Simulation summary

According to r2SCAN+rVV10, monoclinic Ba5Bi2O2 (space group C2/m) has a number of electrons in occupied 2p states per O atom of 5.3 and a centroid of the occupied O 2p PDOS (E_VBM = 0) of -2.75 eV.
At the r2SCAN level, monoclinic Sc6CO2N3 (space group C2/m) shows an elastic tensor component C46 of -3.9 GPa.
According to r2SCAN, orthorhombic La3CoGa10 (space group Pmmm) has a number of electrons in occupied 5d states per La atom of 2.1, an EF-referenced center of mass of the occupied La 5d partial DOS of -2.12 eV, a number of electrons in occupied 4f states per La atom of 0.1, an EF-referenced center of mass of the occupied La 4f partial DOS of -1.49 eV, a number of electrons in occupied 3d states per Co atom of 8.0 and an EF-referenced center of mass of the occupied Co 3d partial DOS of -1.18 eV.
At the r2SCAN level, Ti3Co2Zn (space group P4/mmm) shows a spectral reflectance R(λ) at 450 nm of 50 %, a spectral reflectance R(λ) at 550 nm of 46 %, a spectral reflectance R(λ) at 633 nm of 48 % and a spectral reflectance R(λ) at 650 nm of 49 %.